Computed values

O3TlU (Pm-3m, #221); DFT-r2SCAN; K_0 148 GPa
Ba2MnNbO6 (C2/c, #15); r2SCAN+U; E_form -3.0 eV/atom
CsO6PTe (P312, #149); r2SCAN+rVV10; volume 15 A^3/atom
Cr3O4 (Immm, #71); DFT-r2SCAN; E_form -2.1 eV/atom; vs experiment: Cr3O4 (phase not stated): formation enthalpy = -2.0987 eV/atom (298 K)
AuCsKSn (I-42m, #121); DFT-r2SCAN; density 4.19 g cm⁻³; E_compound − E_competing phases 89 meV/atom; E_coh per atom 2.36 eV/atom
B2CrGeMo4 (I4/mcm, #140); DFT-r2SCAN; K_0 261 GPa
Pt2Si2Sr (P4/nmm, #129), NSP calculation; DFT-r2SCAN; shear modulus of elasticity 42 GPa; Young's modulus 114 GPa
Pd3Y4 (I-43d, #220); DFT-PBEsol; density 6.90 g cm⁻³; DOS at the Fermi level 0.53 per eV per atom
GdPdSb (P63mc); DFT-PBE; E_form -1.1 eV/atom
Ir2Mg5Pt (I4_1/amd, #141); DFT (LDA); R(58.4 nm) from TDDFT 4.9 %; R(30.4 nm) from TDDFT 0.39 %; attenuation length at a wavelength of 58.4 nm from time-dependent DFT 15.0 nm; attenuation length at a wavelength of 30.4 nm from time-dependent DFT 23.6 nm
α-GeS; rev-vdW-DF2; exfoliation energy per unit area 27.2 meV/Å^2
K2S9Si4 (P1, #1); DFT-HSE06; calculated min. direct gap 3.64 eV
Ag3F2 (C2/m, #12); DFT-HSE06; volume 17 A^3/atom
Al2Ge2Mg (P-3m1, #164); DFT-r2SCAN; volume 20 A^3/atom
AgHfSn (F-43m, #216); DFT-r2SCAN; magnetic moment per atom 0.0 μB/atom
EuNbO4 (C2/c, #15); DFT-r2SCAN; shear modulus of elasticity 59 GPa; Young's modulus 155 GPa
CsTi2Se4 (R-3m), no spin; DFT-PBE; E_form -1.2 eV/atom
Mn2Sb2Te5 (P-3m1, #164); r2SCAN+rVV10; density 5.74 g cm⁻³; E_compound − E_competing phases 16 meV/atom; E_coh per atom 3.09 eV/atom
CrKO5V3 (Pm, #6); r2SCAN+U; magnetic moment per atom 0.0 μB/atom
BaCdS2 (Pnma, #62); r2SCAN+rVV10; E_form -1.6 eV/atom
Ag4AsClO4 (I-4, #82); DD-RSH-CAM with spin-orbit coupling; calculated electronic band gap 2.9 eV
TlSrIO6 (P-6c2); an optimally tuned hybrid with spin-orbit coupling; calculated electronic band gap 4.1 eV
NaO6OsPbTi (Cm, #8); DFT-r2SCAN; calculated electronic band gap 0.0 eV
HgPtRb2 (Fm-3m, #225); DFT-r2SCAN; volume 33 A^3/atom